Computed values

Task: estimate the revPBE+D3(BJ) result for a 2D form of BiSb3S3Te3 (remark: doubtful).
Answer: ionization energy 4.82 eV

Task: estimate the r²SCAN+D4 result for a 2D form of rhombohedral cadmium chloride (CdCl2) (space group R-3m) (2 layers).
Answer: electron effective mass 0.41 electron masses

Task: estimate the r2SCAN meta-GGA result for a neutral Cd vacancy (site 3 of 4) in Cd4Zn2SSe5 (space group P3m1) (36-atom cell).
Answer: mean outward shift of the defect site's first shell of neighbours -0.218 Å and largest shift of a host atom 0.252 Å

Task: estimate the DFT (PBEsol) result for rutile GeO2 (110) (space group P42/mnm) (12.7 Å film).
Answer: electron affinity 6.73 eV

Q: What does DFT (PBEsol) give for orthorhombic ordered Mg0.25Zn0.75O (space group Imm2)?
A: The formation energy is -1.74 eV per atom.

Q: What does DFT (PBEsol) give for the (0001) surface of ilmenite CdSnO3 (space group R-3) (10.0 Å film)?
A: The mean distance to the nearest neighbour is 2.087 Å, the distance between the film's outermost nuclei is 7.943 Å and the shortest distance between two atoms is 2.042 Å.

Q: What does DFT-LDA give for the (001) surface of W2MoSi6 (space group C222) (6.6 Å film)?
A: The work function is 4.47 eV.

Q: What does DFT (PBE) give for a 2D form of Bi2As4Se2Te7 (remark: doubtful)?
A: The ionization energy is 5.19 eV.